Simulation summary

Task: estimate the r²SCAN+rVV10 result for a parallel-plate capacitor of wurtzite-type Al₀.₆₇Sc₀.₃₃N(0001) with both Pt(111) plates grounded (8 cation planes thick, ordered alloy with zigzag chains of the rarer cation, fcc Pt strained to fit the film, abrupt single-domain model, polarized from bottom to top, with one added N atom in the layer of cation plane 2 from the bottom, one per 55 Å², neutral cell, planes counted from the interface that the polarization points away from) (remark: not checked against measurements).
Answer: out-of-plane polar cation–anion displacement in cation layer 7 0.50 angstrom and out-of-plane polar cation–anion displacement in cation layer 8 0.55 angstrom

Task: estimate the r²SCAN+rVV10 result for a wurtzite-type Al₀.₆₇Sc₀.₃₃N(0001) capacitor with Ti-terminated TiN(111) electrodes at zero bias (8 cation planes thick, ordered alloy with zigzag chains of the rarer cation, rock-salt TiN strained to fit the film, abrupt single-domain model, with 1 N removed and 1 O added for each outermost cation at its top interface, polarized toward the top interface, planes counted from the interface that the polarization points away from) (remark: not checked against measurements; the electrode is strained by up to 5.6%).
Answer: out-of-plane polar cation–anion displacement in cation layer 7 0.48 angstrom

Q: What does r²SCAN+rVV10 give for a parallel-plate capacitor of wurtzite-type Al₀.₆₇Sc₀.₃₃N(0001) with both Al(111) plates grounded (8 cation planes thick, ordered alloy with zigzag chains of the rarer cation, fcc Al strained to fit the film, abrupt single-domain model, polarized from bottom to top, with one N vacancy in the layer of cation plane 7 from the bottom, one per 55 Å², neutral cell, planes counted from the interface that the polarization points away from) (remark: not checked against measurements; an electrode reconstructed)?
A: The out-of-plane polar cation–anion displacement in cation layer 7 is 0.53 angstrom and the out-of-plane polar cation–anion displacement in cation layer 8 is 0.62 angstrom.

Q: What does r²SCAN+rVV10 give for a shorted capacitor of wurtzite Zn0.67Mg0.33O (0001) between N-ended WN(0001) electrodes (8 cation planes thick, ordered alloy with zigzag chains of the rarer cation, NiAs-type WN strained to fit the film, abrupt single-domain model, planes counted from the interface that the polarization points away from) (remark: not checked against measurements; an electrode reconstructed)?
A: The out-of-plane polar cation–anion displacement in cation layer 7 is 0.60 angstrom and the out-of-plane polar cation–anion displacement in cation layer 8 is 0.65 angstrom.